r2SCAN predicts that the (0001) facet of ZrFe3Ge2 (P6/mmm) (slab: large) has an adsorption energy E_ads of O at the r2SCAN level of -0.65 eV.